Calculated properties

Calculations on the reaction O-H* + AlEt3 → O-AlEt2* + C2H6 (AlEt3 = triethylaluminium) at a full inhibitor layer of (dimethylamino)trimethylsilane (bound by SiMe3(NMe2) + H* → SiC3H9* + C2H7N; 2.8 per nm²) on amorphous SiO₂ with 4.1 OH/nm² (10 Pa gas pressure, 1.45 nm² cell) with transition-state theory on optB88-vdW//r2SCAN+rVV10 (remark: not checked against measurements; one patch of a glass that a learned potential made; the slab has a lower form; with estimated vibrations) yield a log10(net TOF / s⁻¹) at 150 °C, without competing reactions of -13.8, a log10(net TOF / s⁻¹) at 250 °C, without competing reactions of -11.8 and a log10(net TOF / s⁻¹) at 350 °C, without competing reactions of -10.5.
Calculations on an O vacancy near the interface of GeO2 on Ge(001) (4.9 Å into the amorphous GeO2 from interface 2, at a site bonded to 2 Ge) with HSE06 (remark: one site in one model; not converged with the cell's size; this method missed its lab check) yield an effective correlation energy U_eff at charge state +1 of -0.03 eV and an effective correlation energy U_eff at charge state 0 of 1.21 eV.
With r2SCAN+rVV10, we obtain for the removal of one surface atom as ZnF2(g) on initially bare amorphous InGaZnO4, after adsorbing 12.0 HF per nm² (1.16 nm² cell) (remark: not checked against measurements; a rebuilt layer, which a real surface needn't reach; an upper bound; one patch of a glass that a learned potential made) an energy of removal at the most favourable site found, using surface ligands where any are needed of 3.66 eV.
With r2SCAN + T-matrix and Boltzmann transport, we obtain for La_In in bixbyite indium oxide (space group Ia3̄) (In site with C2 symmetry, neutral charge state, defect concentration 1 × 10²⁰ cm⁻³) (remark: this method missed its lab check) an average phonon-defect scattering rate at 0.5 THz due to the mass difference only of 0.00070 ns⁻¹, an average phonon-defect scattering rate at 1 THz due to the mass difference only of 0.012 ns⁻¹, an average phonon-defect scattering rate at 1.5 THz due to the mass difference only of 0.066 ns⁻¹, an average phonon-defect scattering rate at 2 THz due to the mass difference only of 0.26 ns⁻¹, an average phonon-defect scattering rate at 3 THz due to the mass difference only of 2.2 ns⁻¹ and an average phonon-defect scattering rate at 4 THz due to the mass difference only of 4.7 ns⁻¹.
With transition-state theory on HSE06-D3(BJ)//r2SCAN+rVV10, we obtain for the reaction N-H* + TiI4 → N-TiI3* + HI on amorphous Si₃N₄ with surface densities of 4.3 NH₂ and 4.3 NH per nm² (10 Pa gas pressure, 1.16 nm² cell) (remark: not checked against measurements; its edge-sharing tetrahedra may be unusually reactive; one patch of a glass that a learned potential made; other bonds change too; the adsorbed by-product has given its proton to another atom; the slab has a lower form) an activation energy from the local Arrhenius slope for gaseous product desorption at 250 °C of 0.99 eV and a decadic logarithm of the rate constant for release of the gaseous product from the surface in s⁻¹ at 250 °C of 6.3.
Calculations on one impact of a neutral 25 eV Ar atom on bare monoclinic HfO2(-111) (incident along the normal, aimed at a point 0.1 Å from the highest atom, which is O, on a line that passes 0.10 Å from O at the top and 1.82 Å from Hf 0.9 Å below the top, slab at 0 K, depths below the host's highest atom, negative above it) with r2SCAN molecular dynamics (remark: one trajectory, not a mean) yield a change in potential energy ΔU at t = 77.5 fs of 15.16 eV, a change in potential energy ΔU at t = 117.6 fs of 14.82 eV, a change in potential energy ΔU at t = 158.2 fs of 13.46 eV, a change in potential energy ΔU at t = 197.2 fs of 13.63 eV, a change in potential energy ΔU at t = 236.2 fs of 9.75 eV and a change in potential energy ΔU at t = 278.2 fs of 11.57 eV.
Calculations on the reaction CH3C(CH2)CH3* → CH3C(CH2)CH2* + H* on Mo(110) with harmonic transition-state theory on optB88-vdW//rev-vdW-DF2 (remark: the same calculation in rev-vdW-DF2 missed its lab check on barriers) yield a decadic logarithm of the forward rate coefficient in s⁻¹ at 200 °C of 9.0, a decadic logarithm of the forward rate coefficient in s⁻¹ at 300 °C of 9.7, a decadic logarithm of the forward rate coefficient in s⁻¹ at 400 °C of 10.2, a log10 of the reverse reaction rate per site in s⁻¹ at unit coverages and 300 °C of 2.1 and a log10 of the reaction probability per gas-surface collision at 300 °C of 0.0.
With rev-vdW-DF2, we obtain for cleavage of H from the cyclic adsorbate cyclo[C(C(C)(CH₃))CCC(CH₂)CHCH]*, leaving cyclo[C(C(C)(CH₃))CCC(CH)CHCH]* and H*, on Ru(0001) (remark: not checked against measurements) a ΔE_rxn (species adsorbed separately) of 0.37 eV.
Calculations on an isolated system of one neutral molybdenum atom and one neutral hafnium atom (lowest state found, head-on (180° c.m. scattering), c.m. energies) with scalar-relativistic MP2 (remark: not checked against measurements; lacks spin-orbit coupling, which matters here; less sure, as one determinant describes the pair poorly; far from CCSD(T), as second order isn't enough) yield a r_min at 1 eV of 1.644 Å.
Calculations on the reaction NH2* + butanal → N=C4H8* + H2O on NH₂/NH₃-terminated AlN(0001), with NH₂ on 3/4 and NH₃ on 1/4 of the topmost Al atoms (10 Pa gas pressure, 1.00 nm² cell) with transition-state theory on optB88-vdW//r2SCAN+rVV10 (remark: r2SCAN+rVV10 missed its lab check on sticking probabilities; a higher saddle may lie on the way; a lower path may exist; a lower, reacted state exists; other bonds change too; the polar slab has an unscreened field; with estimated vibrations) yield an activation energy of the reaction from the adsorbed state, from the local Arrhenius slope at 250 °C of 2.09 eV, a log10[k(250 °C)/s⁻¹] for the adsorbed precursor state reacting of -9.5, a log10 of the back-reaction rate constant in s⁻¹ at 250 °C of -3.8 and a lg of the reactive collision probability at the surface at 250 °C of -21.4.
With r2SCAN+rVV10, we obtain for the reaction Ge2H6(g) → Ge2H5* + H* (dissociative adsorption) at the two atoms of one dimer (bare Si and bare Si) on otherwise H-passivated Si(001)-2×1 surface (slab model with a 2.36 nm² lateral cell) a zero-point vibrational contribution to the activation energy out of the adsorbed precursor state of -0.02 eV, a zero-point energy correction to the transition-state energy relative to the separated reactants of -0.01 eV, a ΔZPE_ads before reaction of 0.02 eV and a zero-point vibrational energy (ZPVE) correction to the reaction energy of the product relative to the separated reactants of 0.05 eV.
Calculations on the gas-phase reaction SbI3 + NH3 → SbI2(NH2) + HI with transition-state theory on ωB97M(2)//ωB97M-V (remark: not checked against measurements; the saddle lies below the separated products; the barrier from the reactants' complex may be much higher) yield a log10 of the pseudo-first-order rate constant in s⁻¹ at 100 Pa of co-reactant and 200 °C of -5.2, a log10 of the pseudo-first-order rate constant in s⁻¹ at 100 Pa of co-reactant and 300 °C of -3.8 and a log10 of the pseudo-first-order rate constant in s⁻¹ at 100 Pa of co-reactant and 400 °C of -2.7.